Calculated properties

With rev-vdW-DF2//r2SCAN+rVV10, we obtain for AlEt3 adsorbed on bare β-Ga2O3(010) (coverage 0.73 per nm², intact) (remark: not checked against measurements; partly dissociated, with a bond stretched by over 18%; counts from the monomer, though the vapour can be largely dimers; the surface is metastable, as it has a lower form; at best metastable, as a reacted form is lower in r2SCAN+rVV10) an adsorption energy (negative if bound) of -2.75 eV.
With optB88-vdW//rev-vdW-DF2, we obtain for AlHI2 on Al-terminated Al3Ta(110) (remark: the same calculation in rev-vdW-DF2 missed its lab check) an adsorption energy E_ads (negative = bound) of -2.48 eV and a formation energy w.r.t. Al(s) + HI(g) + H2(g) of -4.12 eV.
Calculations on SiH3Cl/α-cristobalite SiO2(101), single-silanol density 4.9 nm⁻² (non-dissociative adsorption, θ = 0.61 nm⁻²) with rev-vdW-DF2//r2SCAN+rVV10 (remark: the same calculation in r2SCAN+rVV10 missed its lab check) yield an adsorption energy (negative if bound) of -0.34 eV.
Calculations on SiH4/AlN(0001) with NH2 and NH3 on the top-layer Al atoms in a 3:1 ratio (non-dissociative adsorption, θ = 1.00 nm⁻²) with HSE06-D3//r2SCAN+rVV10 (remark: not checked against measurements; the slab has an unscreened polarization field) yield an adsorption energy (negative if bound) of -0.27 eV.
Calculations on acetone adsorbed on hydroxylated monoclinic HfO2(-111), with 2.3 terminal OH and 2.3 bridging OH per nm² (non-dissociative adsorption, θ = 0.76 nm⁻²) with r2SCAN+rVV10 (remark: not checked against measurements; a bond of the surface opens) yield an adsorption energy (negative if bound) of -1.34 eV.
With rev-vdW-DF2, we obtain for PCl3 on clean NiAl(110) (non-dissociative adsorption, θ = 1.08 nm⁻²) (remark: the same calculation in r2SCAN+rVV10 missed its lab check; at best metastable, as a reacted form is lower in r2SCAN+rVV10) an adsorption energy (negative if bound) of -1.12 eV.
With ωB97M-V//r2SCAN+rVV10, we obtain for AlEt3 adsorbed on Si(111), with one CH3 on each top Si atom (coverage 0.87 per nm², intact) (remark: not checked against measurements; counts from the monomer, though the vapour can be largely dimers) an adsorption energy (negative if bound) of -0.69 eV.
With r2SCAN+rVV10, we obtain for atomic Cl adsorbed on a free sheet of graphene (coverage 0.77 per nm²) (remark: not checked against measurements) an adsorption energy (negative if bound) of -0.84 eV and an adsorption energy using one-half the total energy of free Cl2 as the zero of 0.47 eV.
Calculations on adsorption of Co(acac)3 on hydroxylated α-Al2O3(0001) carrying 15.3 bridging OH per nm² (non-dissociative adsorption, θ = 0.73 nm⁻²) with r2SCAN+rVV10 (remark: not checked against measurements) yield an adsorption energy (negative if bound) of -0.92 eV.
With HSE06-D3//r2SCAN+rVV10, we obtain for MoO2Cl2/α-MoO3(010) (clean surface) (non-dissociative adsorption, θ = 0.77 nm⁻²) (remark: not checked against measurements) an adsorption energy (negative if bound) of -0.57 eV.
Calculations on MoCl5 adsorbed on O-precovered Mo(110) with 10.7 O atoms per nm² (in-plane cell area 1.12 nm²) with optB88-vdW//rev-vdW-DF2 (remark: the same calculation in rev-vdW-DF2 missed its lab check on clean surfaces; the layer rearranges into a higher form than its reference, and a lower one may exist; it may split as it lands; the layer has a lower arrangement that the search missed) yield an adsorption energy E_ads (negative = bound) of -2.71 eV.
Calculations on atomic Cl adsorbed on amorphous InGaZnO4 with 6.9 OH per nm² (coverage 0.86 per nm²) with HSE06-D3//r2SCAN+rVV10 (remark: not checked against measurements; one small patch, and a learned potential made the glass; the surface is metastable, as it has a lower form) yield an adsorption energy (negative if bound) of -1.15 eV and an adsorption energy using one-half the total energy of free Cl2 as the zero of 0.17 eV.
Calculations on H2O on Ru(0001) with 9.8 preadsorbed CO per nm² (in-plane cell area 1.02 nm²) with optB88-vdW//rev-vdW-DF2 (remark: the same calculation in rev-vdW-DF2 missed its lab check on clean surfaces) yield an adsorption energy E_ads (negative = bound) of -1.08 eV and a coverage-induced change in adsorption energy from the clean surface (positive if weaker) of -0.47 eV.
With r2SCAN+rVV10, we obtain for NEt3 adsorbed on TiN(111), with a full layer of NH in the places of the next N (non-dissociative adsorption, θ = 1.08 nm⁻²) (remark: not checked against measurements; an idealized termination) an adsorption energy (negative if bound) of -0.59 eV.
With RPBE, we obtain for MeOH adsorbed on bare CoSi2(111), ending in a Si-Co-Si trilayer (non-dissociative adsorption, θ = 0.91 nm⁻²) (remark: not checked against measurements) an adsorption energy (negative if bound) of -0.13 eV.
Calculations on XeF2 adsorbed on Ir(111)-(2×2)-O with 0.25 ML O in fcc hollows (non-dissociative adsorption, θ = 0.98 nm⁻²) with vdW-DF2 (remark: not checked against measurements; at best metastable, as a reacted form is lower in r2SCAN+rVV10) yield an adsorption energy (negative if bound) of -0.31 eV.
Calculations on Cu(Me-amd) adsorbed on Al-terminated θ-CuAl2(001) (Me-amd: N,N'-dimethylacetamidinate) with rev-vdW-DF2 (remark: this method missed its lab check; some starts fell apart, so it may be short-lived) yield an adsorption energy E_ads (negative = bound) of -4.42 eV and a reaction energy to form it from solid copper and gaseous CH4, NH3 and H2 of 3.08 eV.
With rev-vdW-DF2, we obtain for SiH4 adsorbed on Cu(100), with half a layer of Cl in fourfold hollows (c(2×2)) (non-dissociative adsorption, θ = 0.99 nm⁻²) (remark: not checked against measurements) an adsorption energy (negative if bound) of -0.16 eV.
With optB88-vdW//rev-vdW-DF2, we obtain for CO on Co/Si-terminated CoSi(100) in the presence of preadsorbed SiCl (9.4 × 10¹⁴ cm⁻²) (in-plane cell area 1.17 nm²) (remark: the same calculation in rev-vdW-DF2 missed its lab check on clean surfaces; the layer rearranges into a higher form than its reference, and a lower one may exist) an adsorption energy E_ads (negative = bound) of -0.37 eV and a coverage-induced change in adsorption energy from the clean surface (positive if weaker) of 1.68 eV.
With RPBE-D3//r2SCAN+rVV10, we obtain for adsorbed NH2 on hydroxylated bixbyite-type In2O3(111), 3.4 bridging OH/nm² (non-dissociative adsorption, θ = 0.56 nm⁻²) (remark: not checked against measurements; a self-trapped state could be lower; the gap nearly closes, so it's sensitive to the cell and method; a bond of the surface opens) an adsorption energy (negative if bound) of -1.04 eV.
Calculations on O3(ads) on freestanding ML-WSe2 (non-dissociative adsorption, θ = 0.66 nm⁻²) with RPBE-D3//r2SCAN+rVV10 (remark: not checked against measurements; the gap nearly closes, so it's sensitive to the cell and method) yield an adsorption energy (negative if bound) of -0.28 eV.
Calculations on SiBr3Cl on a tetragonal MoSi2(110) surface terminated by both Mo and Si atoms with rev-vdW-DF2 (remark: this method missed its lab check) yield an adsorption energy E_ads (negative = bound) of -2.47 eV and a formation energy referenced to gas-phase HCl, SiH4, HBr and H2 of -5.50 eV.
With rev-vdW-DF2//r2SCAN+rVV10, we obtain for octafluorocyclobutane adsorbed on bare Ge(100), with buckled dimers (p(2×2)) (non-dissociative adsorption, θ = 0.78 nm⁻²) (remark: the same calculation in r2SCAN+rVV10 missed its lab check) an adsorption energy (negative if bound) of -0.31 eV.
Calculations on Hf(OMe)4 adsorbed on Si0.5Ge0.5(100)-(2×1), with one H on each dimer atom (non-dissociative adsorption, θ = 0.82 nm⁻²) with ωB97M-V//r2SCAN+rVV10 (remark: not checked against measurements; one random arrangement of the alloy; counts from the monomer, though the vapour can be largely dimers; at best metastable, as a reacted form is lower in r2SCAN+rVV10) yield an adsorption energy (negative if bound) of -0.64 eV.